Within rev-vdW-DF2, the band of the bend of OH bonded to Al and Hf (the higher in wavenumber of 2 such; one mode per cell) at the reacting site after the step O-H* + HfCl4 → O-HfCl3* + HCl on hydroxyl-covered α-Al₂O₃(11̄02) with terminal OH at 4.1/nm² and bridge-bonded OH at 4.1/nm² (1.2 nm² surface cell) (remark: not checked against measurements; the product may have lower forms) is found to have an infrared intensity (per cell, field normal to the surface) of 31 km/mol.
the aqueous cleavage of the Sn-O bond of Sn(OH)3-OSn(OH)2CH3 (a cluster model of a tin-oxo resist) by H3PO4 (3 further explicit waters, etchant at 1 mol/L, an alternative to the lowest path found, a path on which the metal first binds the new group) was studied in r2SCAN-D4/SMD//B3LYP-D4 (remark: this method missed its lab check; rough, as a constrained structure stands in for a saddle; the metal has fewer neighbors than in many solids, so may react far more easily than its film; the metal may hold too few waters; ωB97M-V's barriers on metals are below measured ones; forms with a further bridge, which can be much lower, were left out), where its Gibbs energy barrier at 25 °C (largest rise from the reactants or any minimum reached first) equals 41.3 kJ/mol.
Ba on Pb's site in galena (PbS) in Fm-3m was studied in hybrid DFT (HSE06) (remark: this method missed its lab check), where its only stable charge equals 0.00 e.
Al-site S at the coincidence interface of RuAl(110) on O-terminated α-quartz SiO₂(0001) (solute coverage 1 atom per 1.26 nm², 10:6 coincidence cell, 0° rotation, SiO₂ strained 1.1% and -1%) was studied in RPBE (remark: not checked against measurements; an idealized interface, with no sites tried inside the SiO2; the partner has distorted; the host has moments that may be an artifact; the interface was relaxed in a higher electronic state; the solute relaxes over 1 Å off that site), where its segregation energy from a substitutional site in bulk RuAl (negative if bound) (most stable site) equals -1.55 eV.
Within HISS, a Ga vacancy with 3 added H near the amorphous SiO₂/amorphous InGaZnO₄ interface (in the amorphous InGaZnO₄, 2.6 Å away from interface 1) (remark: one site in one model; the defect moves or rebonds away from this site; includes a wider rearrangement of the stack; not checked against measurements) is found to have a binding energy (positive if bound) relative to 3 free H atoms (charge +2 before and after) of 14.36 eV.
Within HSE06 ΔSCF on r2SCAN+rVV10 geometries, a C atom (bonded to 3 F and C; one of 2 alike) of intact adsorbed hexafluoroacetylacetone (enol) on hydroxylated h-La₂O₃(0001) with 10.0 OH nm⁻² (adsorbate coverage of 0.83 per nm²) (remark: its lab check passed, but had no case like this; one of several forms of this termination; the surface is metastable, as it has a lower form; a bond of the surface opens; a little less sure, as it converged slowly) is found to have a core-level C 1s binding energy (from the vacuum level of the adsorbate-free surface, calibrated to one measured line) of 295.98 eV.
Within ωB97M-V/C-PCM//B3LYP-D4, the aqueous cleavage of the Si-O bond of Si(OSiH3)F2-OSiH3 (a cluster model of SiO2) by OH⁻ (6 further explicit waters, etchant at 1 mol/L, an alternative to the lowest path found, associative path) (remark: this method missed its lab check) is found to have a Gibbs energy barrier at 25 °C (largest rise from the reactants or any minimum reached first) of 65.6 kJ/mol.
an interstitial O2 molecule in amorphous In-Ga-Zn oxide (In:Ga:Zn = 1:4:1) was studied in DD-PBE0 (remark: a learned potential made the glass; not checked against measurements, and a related check on crystals missed), where its standard deviation over sites beside voids of the transition level (0/-2) equals 0.23 eV, its standard deviation over sites beside voids of the transition level (0/-1) equals 0.35 eV and its standard deviation over sites beside voids of the transition level (-1/-2) equals 0.30 eV.
The titanium interstitial in Ni₂Si in Pnma, no. 62 was studied in RPBE on r2SCAN geometries (remark: not checked against measurements; it pushes an atom of Ni off its site), where its solution energy (against bulk Ti) equals 2.49 eV.
H elimination from adsorbed SiH₄ to adsorbed SiH₃ on Si-terminated IrSi(011) (lattice axes b < a < c) carrying 5.7 F/nm² (supercell area of 1.57 nm²) was studied in r2SCAN+rVV10//rev-vdW-DF2 (remark: the same calculation in rev-vdW-DF2 missed its lab check on clean surfaces' barriers; the surface itself rearranges; an adsorbed state may be short-lived; the layer rearranges into a lower form than its reference; the layer has a lower arrangement that the search missed; the saddle has no imaginary mode on a rigid slab), where its reverse activation barrier from the separately adsorbed products equals 1.16 eV.
A defect pair of beryllium incorporated on the gallium sublattice and phosphorus incorporated on the nitrogen sublattice in hexagonal GaN (charge 0, spin 1/2, about Cs symmetry, nucleus: Ga with 3 N at 1.92 to 1.93 Å and 1 P at 2.25 Å, 2.25 Å from the atom with the most spin) was studied in hybrid DFT (HSE06), where its quadrupole coupling eQVzz/h of ⁶⁹Ga equals 10.7 MHz, its field-gradient asymmetry η equals 0.64, its net spin on the atom (in its Voronoi cell) equals 0.011 electrons, its net s spin on the atom (in its PAW sphere) equals -0.002 electrons, its net p spin on the atom (in its PAW sphere) equals 0.001 electrons and its net d spin on the atom (in its PAW sphere) equals 0.006 electrons.
An In atom (with a share of the trapped electrons; neighbours O at 2.07, 2.21, 2.27 and 2.46 Å; nearest metal Zn at 2.55 Å; 1.76 Å from the defect) at an O vacancy (charge 0; the missing O was bonded to 1 In and 2 Zn; nearest metals Zn at 1.2 Å, In at 1.8 Å, Zn at 2.5 Å, Zn at 3.3 Å and Zn at 3.3 Å) in a-InGaZnO (In:Ga:Zn = 2:1:3) was studied in DFT (r2SCAN) (remark: a learned potential made the glass), where its gain of s electrons in the atom's sphere (relative to the same atom without the defect) equals 0.12.
A hydroxyl's O at interstitial H (charge -1; with two electrons trapped on metals) in low-density a-InGaZnO₄ (ρ = 4.75 g/cm³) was studied in HSE06 on r2SCAN geometries (remark: such values missed their lab check; a learned potential made the glass; some sites may ionize in a larger cell; some sites aren't minima in HSE06; some sites include a lasting rearrangement of the glass; most sites are probably less stable than at charge +1), where its size of the quadrupole coupling C_Q of ¹⁷O (mean over 34 sites) equals 6.16 MHz, its size of the quadrupole coupling C_Q of ¹⁷O (lowest of 34 sites) equals 4.14 MHz, its size of the quadrupole coupling C_Q of ¹⁷O (highest of 34 sites) equals 7.87 MHz and its scatter (1σ) of the size of the quadrupole coupling C_Q of ¹⁷O (over 34 sites) equals 0.81 MHz.
Within hybrid DFT (HSE06), interstitial Ga near the interface of amorphous HfO2 on amorphous In3GaZn2O8 (0.0 Å into the amorphous In3GaZn2O8 from interface 2, bonded to 4 O at charge +3, bonded to 1 Ga + 3 O at charge +1) (remark: one site in one model; one charge is only metastable; includes a wider rearrangement of the stack; not converged with the cell's size; this method missed its lab check) is found to have a transition level above valence band of amorphous In3GaZn2O8 (+3/+2) of 4.08 eV, a transition level below conduction band of amorphous In3GaZn2O8 (+3/+2) of -1.82 eV, a transition level above valence band of amorphous HfO2 (+3/+2) of 4.04 eV and a transition level below conduction band of amorphous HfO2 (+3/+2) of 1.51 eV.
An O atom (bonded to 4 In; 3.71 Å from the defect) at an O vacancy holding two H (charge +2; as one H on metal and a hydroxyl; the missing O was bonded to 1 In and 2 Ga; nearest metals Ga at 2.0 Å, Ga at 2.1 Å, In at 2.4 Å, In at 3.0 Å and Ga at 3.7 Å) in amorphous ternary oxide containing indium and gallium in a mole ratio of 2 to 1 was studied in DFT (r2SCAN) (remark: not checked against measurements; a learned potential made the glass; without the cell's charged background, about 0.2 eV higher per unit of positive charge; with the core hole its sign may differ), where its initial-state O 1s binding-energy shift (relative to its element's mean in the defect-free film) equals 0.10 eV and its initial-state O 1s binding-energy shift (relative to the same atom without the defect) equals 0.12 eV.
Within r2SCAN+rVV10 on rev-vdW-DF2 geometries, an ordered monolayer of the carboxylic acid C7HF5O2 (R-COOH → RCOO* + ½ H2, R = pentafluorophenyl) on (111) face of bare silver (remark: this kind of calculation missed its lab check) is found to have a packing density with the lowest energy per molecule (out of 2.78, 3.47 and 3.97) of 3.97 molecules/nm².